a T′-La$_2$PdO$_4$(001) slab (outermost layer a half layer of PdO$_2$, subsurface La) was studied in DFT (r2SCAN), where its γ$_{surf}$ equals 1.31 J m⁻².

Within DFT (r2SCAN), a Ba$_3$Lu$_2$O$_7$(101) slab in #139 (outermost layer a half layer of Ba, subsurface O) is found to have a γ$_{surf}$ of 0.81 J m⁻².

Within DFT (r2SCAN), an ilmenite-type cadmium metastannate(0001) slab (outermost layer Cd, subsurface 3 O) is found to have a γ$_{surf}$ of 0.70 J m⁻².

Within DFT (r2SCAN), a Magnéli phase V$_8$O$_{15}$(011) slab (outermost layer O, subsurface O and 2 O) is found to have a γ$_{surf}$ of 1.08 J m⁻².